{"formula": "BH2N(CH3)2 adsorbed on Mo(321)", "xc": "r2SCAN+rVV10//rev-vdW-DF2", "remark": "the same calculation in rev-vdW-DF2 missed its lab check on binding energies", "Gibbs adsorption energy within the harmonic approximation at 200 °C and 10 Pa [eV]": -1.35, "Gibbs adsorption energy within the harmonic approximation at 300 °C and 10 Pa [eV]": -1.07, "Gibbs adsorption energy within the harmonic approximation at 400 °C and 10 Pa [eV]": -0.80}
{"formula": "zirconium nitride", "sg": "Fm-3m, No. 225", "case": "Zn atom occupying a Zr lattice site, chemical potentials bounded by the elemental phases or spontaneous vacancy formation, competing compounds not considered", "xc": "r²SCAN", "remark": "not checked against measurements", "solution energy of Zn under Zr-rich conditions, relative to bulk Zn [eV]": 3.29, "solution energy of Zn under N-rich conditions, relative to bulk Zn [eV]": 1.08}
{"formula": "Ti(NH)Br2* dissociation to Ti(NH)Br* + Br* on the TiN(100) surface exposing both N and Ti", "xc": "r2SCAN+rVV10//rev-vdW-DF2", "remark": "the same calculation in rev-vdW-DF2 missed its lab check", "intrinsic activation energy of the surface step, from the adsorbed reactant [eV]": 0.92}
{"formula": "CH3CH2CH2CH3 on Co/Si-terminated CoSi(100)", "xc": "optB88-vdW//rev-vdW-DF2", "remark": "the same calculation in rev-vdW-DF2 missed its lab check", "adsorbate binding energy (negative = attractive) [eV]": -0.64, "formation energy relative to CH4(g) and H2(g) [eV]": 1.32}
{"formula": "a shorted capacitor of polar (Pca21) HfO2 (001) between TaN(001) electrodes", "case": "8 cation planes thick, rock-salt TaN strained to fit the film, abrupt single-domain model, polarization counted from cubic fluorite", "xc": "PBEsol on r2SCAN+rVV10 geometries", "remark": "the same calculation in HSE06 missed its lab check; the electrode is strained by up to 6.4%; an electrode reconstructed", "Φn (P pointing away from the interface) [eV]": 1.58, "electron Schottky barrier height with polarization pointing toward the interface [eV]": 0.89, "hole Schottky barrier height with polarization pointing away from the interface [eV]": 2.77, "depth of the valence-band maximum below the electrode Fermi level (P toward the interface) [eV]": 3.46}
{"formula": "a free-standing (011) film of 8 cation layers cut from polar orthorhombic (Pca21) HfO2", "case": "polar axis c, 1×2 cell, with 3 × (F⁻ added on the positive face and O replaced by F on the negative face) per 74 Å² cell", "xc": "LDA on r2SCAN+rVV10 geometries", "remark": "not checked against measurements; includes the effect of the field from its faces' net charge; it may have no barrier to the lower form; only metastable", "surface excess energy per unit area, averaged over the top and bottom surfaces and referenced to the crystal and free HF and H2O at 0 K [J/m^2]": 0.881, "excess energy over the bulk monoclinic (P21/c) polymorph and free HF and H2O molecules at 0 K [meV per cation]": 303.8}
{"formula": "gas-phase dissociative electron attachment e⁻ + RhCp(cod) → Rh(cod)⁻ + Cp", "case": "cod: 1,5-cyclooctadiene", "xc": "ωB97M-V//ωB97X-D3(BJ)", "remark": "not checked against measurements; a ground state's spin is unsure", "0 K thermochemical limit for the reaction [eV]": 3.91}
{"formula": "S diffusion along the Σ9 (221)[1-10] STGB in fcc Cu", "xc": "PBEsol", "remark": "the same calculation in r2SCAN missed its lab check", "Em of the S–vacancy complex on Cu sites, ∥ [1-10] [eV]": 0.31, "Em of the S–vacancy complex on Cu sites, ∥ [11-4] [eV]": 0.72, "diffusion barrier of the S interstitial or interstitialcy along [1-10] [eV]": 0.50, "diffusion barrier of the S interstitial or interstitialcy along [11-4] [eV]": 1.02}
{"formula": "InGaZnO4 in the amorphous phase", "case": "In atom (bonded to 5 O at 2.05 to 2.42 Å), melt-quench model no. 6, without defects", "xc": "LAK on r2SCAN geometries", "remark": "such values missed their lab check, which had only other elements; a learned potential made the glass", "quadrupole coupling constant C_Q of ¹¹⁵In [MHz]": 228}
{"formula": "gaseous HfCl(OH)3", "case": "name: chlorotrihydroxohafnium", "xc": "ωB97X-D3(BJ)", "net atomic charge of hafnium in the Hirshfeld scheme [e]": 0.83, "net atomic charge of chlorine in the Hirshfeld scheme [e]": -0.25, "Hirshfeld partial charge of each hydroxide ligand [e]": -0.20}
{"formula": "amorphous Ta2O5 with 4.7 OH per nm²", "case": "reaction C4H9S* + H2 → BuSH + H* at a full inhibitor layer of butanethiol (bound by BuSH + OH* → C4H9S* + H2O; 3.1 per nm²), 1.27 nm² cell", "xc": "r2SCAN+rVV10", "remark": "one patch of a glass that a learned potential made; the slab has a lower form", "H–S separation at the saddle point for the bond that forms [Å]": 1.53, "H–Ta separation at the saddle point for the bond that forms [Å]": 1.90, "interatomic H–H distance at the TS for a bond that breaks [Å]": 1.18, "S–Ta separation at the saddle point for the bond that breaks [Å]": 2.65, "minimum possible magnitude of the transition state's imaginary frequency [1/cm]": 642, "ZPE contribution to the energy of the transition state measured from the separated reactants [eV]": 0.08}
{"formula": "gas-phase dissociative ionization e⁻ + Al(nPr)Cl → Al(nPr)⁺ + Cl + 2 e⁻", "xc": "CCSD(T)//ωB97X-D3(BJ)", "remark": "not checked against measurements", "0 K thermochemical limit for the reaction [eV]": 11.07}
{"formula": "the gas-phase ligand exchange TiCl4 + AlH3 → TiHCl3 + AlH2Cl", "xc": "CCSD(T)//ωB97X-D3(BJ)", "remark": "not checked against measurements", "molar reaction enthalpy ΔrH at T = 298 K [kJ mol⁻¹]": 8.9}
{"formula": "an isolated pair of neutral N and As atoms", "case": "lowest electronic state found, relative to the separate atoms", "xc": "scalar-relativistic PBE0", "remark": "not checked against measurements", "interatomic potential at 1.5 Å [eV]": -4.283}
{"formula": "gaseous Mn(MeCp)(CO)3", "case": "name: tricarbonyl(methylcyclopentadienyl)manganese", "xc": "r2SCAN-D4//ωB97X-D3(BJ)", "remark": "not checked against measurements; the double hybrid and the other functionals disagree; a structure keeps a stray imaginary mode; the ion is at best metastable; a dipole-bound anion wouldn't show in this basis", "AEA [eV]": 0.20}
{"formula": "Pd3Tl2Se2", "sg": "R-3m, No. 166", "case": "after r2SCAN structural relaxation", "xc": "LAK + Boltzmann transport with a constant mean free path", "remark": "not checked against measurements", "transverse Lorentz-force magnetoresistance Δρ/ρ (mean over three axes, B × MFP = 100 T nm) [%]": 3.0, "transverse Lorentz-force magnetoresistance Δρ/ρ (mean over three axes, B × MFP = 1000 T nm) [%]": 75, "orbital LMR at B × MFP = 100 T nm (mean of three axes) [%]": 1.4, "orbital LMR at B × MFP = 1000 T nm (mean of three axes) [%]": 27}
{"formula": "8-formula-unit cell of α-PbO2-phase TiO2 containing 1 Sc and 1 Ta in place of Ti atoms", "case": "lowest-energy configuration found, zero stress", "xc": "r2SCAN+rVV10", "remark": "this method missed its lab check; these methods wrongly put other TiO2 phases below rutile; the α-PbO2-type cell's phonons weren't tested", "energy with the rutile phase taken as zero [meV per formula unit]": -33.6}
{"formula": "an O vacancy near the interface of orthorhombic Hf0.5Zr0.5O2(100) on amorphous SiO2", "case": "5.0 Å into the amorphous SiO2 from interface 1, total charge 0, reaction: Si-Si + H2 → Si-H + H-Si", "xc": "r2SCAN+rVV10", "remark": "one path at one site in one model; may include a change elsewhere in the stack; not checked against measurements", "activation energy of the forward reaction [eV]": 1.99, "reverse activation energy [eV]": 2.85, "reaction energy (negative = exothermic) [eV]": -0.86}
{"formula": "phosphosilicate glass with one P to eight Si (modelled as Si32P4O74)", "case": "reaction P=O + H2O → P(OH)-OH of one molecule with one P=O bond, at one 1.45 Å bond picked for a low transition state, with the attacked P bonded to 4 O, and the double bond's O to 1 P", "xc": "transition-state theory on r2SCAN+rVV10", "remark": "not checked against measurements; the glass is a bond-switching model; no tunnelling or back reaction", "pre-exponential factor including the ZPE term at 900 °C (log10 of the value in s⁻¹)": 12.9}
{"formula": "unimolecular decomposition of the free CF3CF2CHF2 cation to F + CF3CF2CHF⁺", "case": "parent molecule: 1,1,1,2,2,3,3-heptafluoropropane", "xc": "ωB97M-V//ωB97X-D3(BJ)", "remark": "not checked against measurements", "ΔE_diss(0 K) [eV]": 2.74}
{"formula": "isolated neutral F–Re atom pair", "case": "lowest state identified, atoms colliding head-on, vs. initial relative kinetic energy", "xc": "scalar-relativistic ωB97M-V", "remark": "not checked against measurements", "distance of closest approach at 300 eV [Å]": 0.696, "distance of closest approach at 1000 eV [Å]": 0.4977, "distance of closest approach at 3000 eV [Å]": 0.3397}
{"formula": "gas-phase dissociative ionization e⁻ + PtHMe3 → PtHMe2⁺ + CH3 + 2 e⁻", "xc": "r2SCAN-D4//ωB97X-D3(BJ)", "remark": "not checked against measurements", "0 K thermochemical limit for the reaction [eV]": 8.57}
{"formula": "FSG (SiOF) with 7 at.% F (modeled as Si36F8O68)", "case": "reaction Si-F + HF → Si-F + HF of one molecule with one Si-F bond, one typical site, r(Si–F) = 1.59 Å, CN of attacked Si = 1 F + 3 O, CN of leaving F = 1 Si", "xc": "r2SCAN+rVV10", "remark": "the glass is a bond-switching model; an exchange, so it measures only a rearrangement of the glass", "ZPVE correction to the reaction energy (free molecule and guest-free glass as reactants, by-product released to the gas phase) [eV]": 0.00}
{"formula": "Sb replacing Si at the Σ3 (112)[1-10] symmetrical tilt grain boundary in C1 CoSi2", "case": "Si-site substitution at the loosest site, GB area per solute 1.04 nm²", "xc": "r²SCAN", "remark": "not checked against measurements", "energy change on moving the solute from a substitutional site in bulk CoSi2 to the segregation site [eV]": -0.68}
{"formula": "Pt2Al3", "sg": "P-3m1, No. 164", "case": "interstitial Pt", "xc": "r2SCAN + defect scattering theory", "remark": "not checked against measurements; spin-orbit coupling would change it", "direction-averaged residual resistivity per atomic percent in the dilute limit [μΩ cm per at.%]": 17.3, "residual resistivity increase per at.% of defects along [100], dilute limit [μΩ cm per at.%]": 13.8, "residual resistivity increase per at.% of defects along [001], dilute limit [μΩ cm per at.%]": 24.5}
{"formula": "heavily gallium-doped silicon (Fd-3m, 3.12% of sites substituted, 1.5×10²¹ cm⁻³)", "case": "periodically doped with neutral impurities, r2SCAN cell parameters from before doping, excluding SOC", "xc": "r²SCAN", "remark": "not checked against measurements", "εv − εF [eV]": 0.367, "distance of the Fermi level below the bottom of the conduction band [eV]": 1.046}
{"formula": "amorphous InGaZnO_x (In/Ga/Zn molar ratio 2/2/1)", "case": "O atom (bonded to 1 In and 2 Ga; 2.71 Å from the defect) at interstitial H (charge -1; as H on metal; nearest metals Zn at 1.8 Å, In at 1.8 Å, Ga at 2.5 Å, Ga at 3.1 Å and In at 3.2 Å)", "xc": "r²SCAN", "remark": "not checked against measurements; a learned potential made the glass; usually not the lowest form at this charge; without the cell's charged background, about 0.2 eV higher per unit of positive charge; with the core hole its sign may differ", "O 1s binding energy shift in the initial-state approximation, relative to the O mean in the pristine film [eV]": -0.07, "change in the atom's initial-state O 1s binding energy on introducing the defect [eV]": -0.05}
{"formula": "gas-phase dissociative electron attachment e⁻ + B(allyl)Me2 → B(allyl)Me + CH3⁻", "xc": "CCSD(T)//ωB97X-D3(BJ)", "remark": "not checked against measurements", "0 K thermochemical limit for the reaction [eV]": 3.66}
{"formula": "reaction Al(CH3CH(CH2)CH3)(Cp)* → Al(CH3CH(CH2)CH3)* + (Cp)* on Al-terminated RuAl(100)", "xc": "harmonic transition-state theory on optB88-vdW//rev-vdW-DF2", "remark": "the same calculation in rev-vdW-DF2 missed its lab check on barriers", "log10(k1/s⁻¹), forward step, T = 200 °C": 7.5, "log10(k1/s⁻¹), forward step, T = 300 °C": 8.6, "log10(k1/s⁻¹), forward step, T = 400 °C": 9.5, "300 °C reverse rate constant per site at unit coverages, log10(k/s⁻¹)": 10.2}
{"formula": "gaseous Hf(NH2)", "case": "name: amidohafnium", "xc": "ωB97M-V//ωB97X-D3(BJ)", "remark": "spin-contaminated", "positive-ion energy change on relaxing from the neutral's geometry [eV]": -0.13}
{"formula": "gaseous ZrCl3(OtBu)⁻", "case": "doublet, anion of: (tert-butoxo)trichlorozirconium", "xc": "ωB97X-D3(BJ)", "shortest centre–ligand Zr–Cl bond distance [Å]": 2.448, "longest Zr(center)–Cl(ligand) distance [Å]": 2.459, "d(Zr–O) [Å]": 1.952, "smallest Cl–Zr–Cl bond angle [degrees]": 96, "∠(Cl–Zr–Cl)_max [degrees]": 138, "smallest ∠(Cl–Zr–O) [degrees]": 96}
{"formula": "Al in place of one Ru atom in the top plane of the Ru(0001) surface", "xc": "RPBE on rescaled rev-vdW-DF2 geometries", "remark": "the same calculation in rev-vdW-DF2 missed its lab check on pure metals", "Al-for-Ru substitution energy vs. solid aluminum and ruthenium [eV]": -1.61, "energy change on moving the impurity to this site from an equivalent site 4.2 Å below the surface [eV]": -0.97}